Simulation summary

| Formula | Space group | System | Method | Remark | Result |
|---|---|---|---|---|---|
| Cr4TaTi | F-43m, #216 | under biaxial strain of +1% in the (110) plane | SCAN+rVV10 | - | N(E) within ~0.2 eV of EF 0.577 states/eV per atom; strain-induced change in total energy 2.898 meV atom⁻¹; average in-plane stress (tensile positive) 3.406 GPa |
| Ba2BrSb | P4/mmm, #123 | - | SOGGA | - | N(E) within ~0.2 eV of EF 0.146 states/eV per atom; Voigt–Reuss–Hill shear modulus 16.01 GPa; aggregate Young's modulus Y (VRH) 40.48 GPa; C11 45.16 GPa; C12 27.89 GPa; C13 5.52 GPa |
| AgBPt2 | P-3m1, #164 | - | DFT-PBEsol | - | N(E) within ~0.2 eV of EF 0.245 states/eV per atom; average Fermi velocity 6.925 10⁵ m/s; Voigt–Reuss–Hill shear modulus 35.34 GPa; aggregate Young's modulus Y (VRH) 99.33 GPa; C11 200.8 GPa; C12 142.0 GPa |
| GaTa | Cmcm, #63 | - | hybrid DFT (HSE06) | - | N(E) within ~0.2 eV of EF 0.176 states/eV per atom; average Fermi velocity 5.341 10⁵ m/s |
| CoPtZnZr | I-4m2, #119 | - | PBEsol+SOC | - | N(E) within ~0.2 eV of EF 0.448 states/eV per atom; largest local spin magnetic moment μ_spin 0.989 μ_B; maximum on-site orbital magnetic moment (absolute value) 0.034 μ_B |
| ordered Si0.75Ge0.25 | Fm-3m, #225 | using the Ga3Ge cell parameters | hybrid DFT (HSE06) | doubtful: the k-mesh, or the interpolation on it, may be too coarse | N(E) within ~0.2 eV of EF 0.506 states/eV per atom; average Fermi velocity 13.91 10⁵ m/s |
| Cu2SnS3 | Imm2 | +1% biaxial strain in the (001) plane | r2SCAN-L | - | N(E) within ~0.2 eV of EF 0.060 states/eV per atom |
| ordered Ga0.25In0.75As | P2/m, #10 | at a pressure of 6 GPa | DFT (LDA) | - | N(E) within ~0.2 eV of EF 0.363 states/eV per atom |